DFT results

Compound, Space group, Case, Functional, Remark, Result
clean Ru(0001), -, "reaction HfCl4 → HfCl3* + Cl* at a full inhibitor layer of bis(dimethylamino)dimethylsilane (bound by SiMe2(NMe2)2 → SiC6H17N2* + ½ H2; 1.9 per nm²), less one molecule per cell,, 1.57 nm² of surface per supercell", r²SCAN+rVV10, -, Bader charge of the reacting Hf atom at the transition state 2.02 e; Bader charge of the reacting Cl atom at the transition state -0.60 e
acid-mediated (H3O⁺) hydrolytic scission of the Si–O bond in aqueous Si(OH)3-OGa(OH)2(H2O) (a molecular model of gallium silicate), -, "plus 3 explicit H2O, etchant conc. 1 M, proceeding associatively", ωB97M-V/SMD//B3LYP-D4, "this method missed its lab check; includes the metal's uptake of water; the metal may hold too few waters; forms with a further bridge, which can be much lower, were left out", electronic energy of the reactant complex relative to the isolated reactants -102.4 kJ/mol; electronic energy of the first transition state (Si-O bond formation) relative to the separated reactants -33.4 kJ/mol; ΔE_elec of the first intermediate (adduct) vs. separated reactants -36.2 kJ/mol; electronic energy of the hydrogen-transfer transition state (TS2) referenced to the infinitely separated reactants -35.2 kJ/mol; electronic energy of the addition intermediate Int2 relative to the separated-reactant asymptote -58.3 kJ/mol; electronic energy of the silicon–oxygen bond cleavage transition state (TS3) referenced to the infinitely separated reactants -51.2 kJ/mol
polar orthorhombic (Pca21) HfO2 with Sc on 6.25% of the cation sites and compensating vacancies on 1.56% of the O sites, -, "(001) film at -3% biaxial strain, one quasi-random Hf30Sc2O63 cell, uniform polarization reversal with the polar and spacer layers swapping roles", HSE06 on r²SCAN+rVV10 geometries, not checked against measurements, "energy barrier to polarisation reversal, ΔEb 67.5 meV per formula unit"
N(CH3)3 adsorbate on the aluminum-terminated (001) face of θ-CuAl2, -, -, rev-vdW-DF2, -, change in zero-point vibrational energy (ZPVE) upon adsorption 0.07 eV; q_ads (Bader) -0.11 e; change in work function due to adsorption of one adsorbate per 1.46 nm² -0.78 eV; highest-frequency harmonic mode of the adsorbate 3029 cm^-1
the reaction SiH3CH3* → SiH2CH3* + H* on Si-terminated tetragonal MoSi2(112) precovered with 14.5 F per nm², -, 1.24 nm² cell, optB88-vdW//rev-vdW-DF2, "the same calculation in rev-vdW-DF2 missed its lab check on clean surfaces' barriers; the surface itself rearranges; the layer has a lower arrangement that the search missed; the layer rearranges into a higher form than its reference, and a lower one may exist; may include a further rebuilding of the surface", transition-state energy relative to the adsorbed reactant 0.86 eV; reverse activation barrier from the separately adsorbed products 0.93 eV
amorphous WO3 with 4.1 OH/nm² (model of the native oxide on W), -, "reaction O-H* + Hf(NMe2)4 → O-Hf(NMe2)3* + HNMe2 (Hf(NMe2)4 = tetrakis(dimethylamido)hafnium) at a full inhibitor layer of trimethoxy(propyl)silane (bound by Si(nPr)(OMe)3 + H* → SiC5H13O2* + CH4O; 2.0 per nm²), 1.46 nm² of surface per supercell", rev-vdW-DF2//r²SCAN+rVV10, "not checked against measurements; from a constrained structure, not a true saddle; its electronic state is in doubt; one patch of a glass that a learned potential made", activation barrier from the adsorbed state 1.22 eV
zinc-blende BP, -, "Zn incorporated on the B sublattice, with the pure elements as reservoirs", rev-vdW-DF2 with HSE06 band edges, not checked against measurements, midgap formation energy 2.78 eV; most stable charge state with the Fermi level at midgap -1 e
"h-BN-like GaN with 16.7% Dy substitution on the cation sublattice, layers constrained to be planar", -, "zero external stress, random alloy modelled by one Ga40Dy8N48 SQS", PBEsol, the same calculation in HSE06 missed its lab check; 4f levels left out, calculated electronic band gap (counting any defect levels) 1.11 eV
ligand-exchange equilibrium [MoO3(OH)]⁻ + C2H4O2 ⇌ [MoO3(C2H3O2)]⁻ + H2O in water, -, "ligand, in any protonation state: acetate", DLPNO-CCSD(T)/CBS//B3LYP-D4 plus ωB97M-V/SMD solvation with no outer waters, "not checked against measurements, and ωB97M-V/SMD's mean absolute error on binding constants is 8.1 log units", log K at 25 °C -0.6
Ni2Ge, "P63/mmc, No. 194", cell and coordinates from the r²SCAN meta-GGA, HSE06 + Boltzmann transport with a constant mean free path, not checked against measurements; the lattice has imaginary phonons at 295 K in one or more functionals, three-axis average of the transverse orbital MR at a field-mean free path product of 100 T nm 0.73 %; three-axis average of the transverse orbital MR at a field-mean free path product of 1000 T nm 20 %; ordinary (orbital) longitudinal magnetoresistance averaged over three axes at a field–mean-free-path product of 100 T nm 0.36 %; ordinary (orbital) longitudinal magnetoresistance averaged over three axes at a field–mean-free-path product of 1000 T nm 9.1 %
O vacancy near the interface of SiO2 on Si0.5Ge0.5(001) strained to Si, -, "molecular O2 reference state, Fermi level at Ev of Si0.5Ge0.5, site bonded to 2 Si lying 0.7 Å into amorphous SiO2 from interface 2", HSE06, one site in one model; includes a wider rearrangement of the stack; the carrier is trapped on other atoms nearby; not checked against measurements, defect formation energy in charge state -1 7.71 eV
"NH2- and NH-covered beta-phase Si3N4(0001) (6.0 and 6.0 per nm², respectively)", -, "C atom (in CH5GaN; bonded to 3 H and Ga) of the adsorbed product of the step N-GaMe2* + NH3 → N-GaMe(NH2)* + CH4 (earlier: GaMe3 binds at N-H and loses Me as CH4), θ = 0.67 nm⁻²", PBEsol ΔSCF on r²SCAN+rVV10 geometries, "its lab check passed, but had no case like this; the product may have lower forms", "C 1s core ionization energy (relative to the vacuum level of the surface with no adsorbate, calibrated using one experimental peak) 287.96 eV"
Si-on-Ta antisite defect 1.2 Å under the Si-terminated (10-12) face of TaSi2, -, Si moves off-site on relaxation, rev-vdW-DF2, this method missed its lab check on pure metals, energy to replace one tantalum atom with silicon using the elemental solids as reservoirs 2.23 eV; segregation energy relative to the equivalent site 4.2 Å below the surface (negative if this site is favored) -1.68 eV
gaseous SiCl2, -, name: silicon dichloride, ωB97M-V//ωB97X-D3(BJ), -, chlorine 3p content of the orbital vacated by vertical electron removal 39 %; silicon 3s content of the orbital vacated by vertical electron removal 36 %; silicon 3p content of the orbital vacated by vertical electron removal 22 %; √⟨r²⟩ of the orbital emptied upon vertical ionization 1.8 Å
reaction AlH3(N(CH3)3)* → AlH2(N(CH3)3)* + H* on Al-terminated RuAl(100) precovered with 1.9 tmm per nm², -, "1.07 nm² cell, tmm: trimethylenemethane", harmonic transition-state theory on rev-vdW-DF2, "this method missed its lab check on clean surfaces' barriers; may be too fast, as any rise to the separated fragments isn't counted", "log₁₀ of the forward rate constant kf (s⁻¹) at 200 °C 3.4; log₁₀ of the forward rate constant kf (s⁻¹) at 300 °C 5.1; log₁₀ of the forward rate constant kf (s⁻¹) at 400 °C 6.3; log₁₀ of the reaction probability per gas-surface collision at 300 °C, without blocking by the layer 0.0"
Cl–Si(100)(2×1) with one Si–Cl bond per dimer atom, -, "surface Cl atom (bonded to Hf of the adsorbate; 2.6 Å above the adsorbate-free surface's top heavy atom) beside reacted HfCp2Me2 (split into C11H13ClHf (with Cl from the slab, with no bond to the surface) and CH3 (on Si)), θ = 0.85 nm⁻²", HSE06 ΔSCF on r²SCAN+rVV10 geometries, "its lab check passed, but had no case like this; other products may be lower", "Cl 2p3/2 core ionization energy (relative to the vacuum level of the surface with no adsorbate, calibrated using one experimental peak) 203.38 eV"
"GaN(0001), with OH on three in four of the top Ga atoms and H2O on the rest, after replacing 1.0 OH per nm² by Cl", -, "reaction OH(surface) + HCl(g) → Cl(surface) + H2O(g), 1.05 nm² cell", HSE06//r²SCAN+rVV10, not checked against measurements; the polar slab has an unscreened field; the starting surface has a lower form, ΔEr averaged over coverage from 0 to this value -0.62 eV
short-circuited W(110)/Hf0.5Zr0.5O2(001)/W(110) capacitor with a polar Pca2_1 film, -, "8 cation planes thick, ordered alloy, bcc W strained to fit the film, abrupt single-domain model, polarization counted from cubic fluorite, with Ta in place of all the outermost cations and 1/2 O added for each outermost cation at its top interface, polarized away from the top interface, planes counted from the interface that the polarization points away from", r²SCAN+rVV10, not checked against measurements, LDOS at EF (cation plane 7) 0.0092 per eV per cation; LDOS at EF (cation plane 8) 0.22 per eV per cation
aqueous cleavage of the Si-N bond of SiF2-NH in the ring SiF2NH(SiH2NH)2 (a cluster model of silicon nitride) by F⁻, -, "plus 3 explicit H2O, etchant conc. 1 M, proceeding associatively", PBE0-D3(BJ)/SMD//B3LYP-D4, this method missed its lab check, "relative Gibbs energy of the pre-reactive complex (25 °C, separated reactants as zero) 26.9 kJ/mol; G(TS1) − G(separated reactants) for Si–O bond formation with H transfer at 25 °C 76.6 kJ/mol; G_rel of the 1st intermediate (adduct, T = 25 °C, referenced to separated reactants) 34.0 kJ/mol; free energy of the second transition state (2 hydrogen transfers) with respect to the isolated reactants at 25 °C 50.0 kJ/mol; ΔG of the second intermediate vs. separated reactants (adduct, 25 °C) 7.5 kJ/mol; relative Gibbs energy of the third transition state (Si-F bond formation, 25 °C, separated reactants = 0) 60.2 kJ/mol"
electron-impact fragmentation of MoFCl2 gas into the cation MoFCl⁺ and the atomic anion Cl⁻, -, -, r²SCAN-D4//ωB97X-D3(BJ), not checked against measurements, thermodynamic energy threshold E_thr at 0 K 9.20 eV
first activated complex in the rupture of the Si–N bond of Si(NH2)(OH)2–NHSiH3 (a cluster mimicking silicon nitride) by HF2⁻ in aqueous medium, -, "3 further explicit waters, etchant at 1 mol/L, associative path; at this point: Si-F forms", ωB97M-V/SMD//B3LYP-D4, -, Wiberg bond index (WBI) for the Si-N bond to the departing group 0.82; charge of the central Si in Knizia's intrinsic atomic orbital scheme 1.86 e; intrinsic atomic orbital (IAO) charge of the departing nitrogen -1.19 e; Wiberg bond index (WBI) for the incipient Si–F bond 0.14
gaseous AsCl2(SH)⁻, -, "doublet, anion of: dichloro(sulfanyl)arsine", ωB97X-D3(BJ), -, highest Hirshfeld-partitioned spin population at a single Cl center 0.05; Hirshfeld spin population on the sulfanyl ligand 0.13
amorphous InGaZnO4, -, "Ga atom (neighbours O at 1.83, 1.83, 1.87 and 1.88 Å; nearest metal Ga at 2.96 Å; 2.4 Å from the defect) at interstitial H (charge +1; as a hydroxyl; nearest metals Ga at 2.4 Å, Zn at 2.5 Å, Zn at 2.7 Å, Zn at 2.8 Å and Ga at 3.0 Å)", LAK on r²SCAN geometries, such values missed their lab check; a learned potential made the glass, ⁷¹Ga C_Q 14.6 MHz; EFG asymmetry parameter η 0.63
the gas-phase ion-pair formation e⁻ + NiH2 → NiH⁺ + H⁻ + e⁻, -, -, PBE0-D3(BJ)//ωB97X-D3(BJ), not checked against measurements; a ground state's spin is unsure, thermodynamic energy threshold E_thr at 0 K 9.87 eV